Calculated properties

Task: estimate the DFT (r2SCAN) result for tetragonal Mn<sub>2</sub>Mo<sub>3</sub>Pt<sub>2</sub>Ni<sub>3</sub> [P4/mmm] ((110) biaxial strain, ε = +1%) (remark: doubtful: the cell isn't fully relaxed).
Answer: theoretical band gap 0.0 eV